SevenNet-0 (machine-learned potential) predicts that Al$_3$InBP$_5$ [Cm] (remark: doubtful: the cell and its end members may not have kept one structure) has an energy of mixing from In4BP5 and Al4BP5 in the Cm structure of -0.766 meV/atom.